Calculated properties

When Na2GaPaS5 in Cmc2_1 is calculated with r2SCAN+rVV10, the mean Bader charge (Na) is 0.87 e, the mean Bader charge (Ga) is 1.26 e, the mean Bader charge (Pa) is 2.33 e and the mean Bader charge (S) is -1.07 e.

We ran r2SCAN+U+rVV10 on K2Co2Cl7 in P2_1 and found that its mean Bader charge (K) is 0.87 e, its mean Bader charge (Co) is 1.28 e and its mean Bader charge (Cl) is -0.61 e.

When Fe4Rh in I4/m is calculated with r²SCAN, the mean Bader charge (Fe) is 0.19 e and the mean Bader charge (Rh) is -0.77 e.

We ran r2SCAN+rVV10 on C10H10N2O8 in P-1 and found that its mean Bader charge (C) is 0.63 e, its mean Bader charge (H) is 0.53 e, its mean Bader charge (O) is -1.23 e and its mean Bader charge (N) is -0.86 e.

We ran r2SCAN+rVV10 on Na2(NH3)2B12H12 in P-3m1 and found that its mean Bader charge (Na) is 0.90 e, its mean Bader charge (B) is 0.50 e, its mean Bader charge (N) is -1.17 e and its mean Bader charge (H) is -0.30 e.

When RbAcHgSe3 in P21/m is calculated with r2SCAN+rVV10, the mean Bader charge (Rb) is 0.81 e, the mean Bader charge (Hg) is 0.35 e, the mean Bader charge (Ac) is 2.00 e and the mean Bader charge (Se) is -1.05 e.

When Mo2AlB2 in P4/mbm is calculated with r²SCAN, the mean Bader charge (Mo) is 0.22 e, the mean Bader charge (Al) is 2.13 e and the mean Bader charge (B) is -1.29 e.

When CaCu2Si in P6_3/mmc is calculated with r²SCAN, the mean Bader charge (Ca) is 1.41 e, the mean Bader charge (Cu) is -0.49 e and the mean Bader charge (Si) is -0.42 e.

When LaRe2Si2 in Imma is calculated with r²SCAN, the mean Bader charge (La) is 1.49 e, the mean Bader charge (Re) is -0.20 e and the mean Bader charge (Si) is -0.55 e.

When HfVO4 in C2/m is calculated with r2SCAN+U, the mean Bader charge (Hf) is 2.73 e, the mean Bader charge (V) is 2.21 e and the mean Bader charge (O) is -1.23 e.

When Ca2Cu3Si in R-3m is calculated with r²SCAN, the mean Bader charge (Ca) is 1.29 e, the mean Bader charge (Cu) is -0.60 e and the mean Bader charge (Si) is -0.78 e.

We ran r²SCAN on Nb2W5 in R-3m and found that its mean Bader charge (Nb) is 0.77 e and its mean Bader charge (W) is -0.31 e.

We ran r²SCAN on Sr6PdAu3 in P2_1/m and found that its mean Bader charge (Sr) is 1.19 e, its mean Bader charge (Pd) is -1.79 e and its mean Bader charge (Au) is -1.79 e.

When Na5H7S4O18 in P-1 is calculated with r²SCAN, the mean Bader charge (Na) is 0.91 e, the mean Bader charge (H) is 0.64 e, the mean Bader charge (S) is 4.06 e and the mean Bader charge (O) is -1.40 e.

When C5H9NO6P2S in P-1 is calculated with r2SCAN+rVV10, the mean Bader charge (C) is -0.12 e, the mean Bader charge (H) is 0.36 e, the mean Bader charge (P) is 3.66 e, the mean Bader charge (O) is -1.51 e, the mean Bader charge (N) is -1.37 e and the mean Bader charge (S) is 0.48 e.

When PuPt4Au in F-43m is calculated with r²SCAN, the mean Bader charge (Pu) is 1.76 e, the mean Bader charge (Pt) is -0.38 e and the mean Bader charge (Au) is -0.23 e.